Computed values

Within r2SCAN, diffusion of the pair of substitutional Co and a vacancy on Si sites along the (114)[1-10] symmetric tilt grain boundary in C11b WSi2 (remark: not checked against measurements) is found to have a ΔE_seg (reference: same defect in bulk WSi2, negative = segregation favored) of -4.26 eV.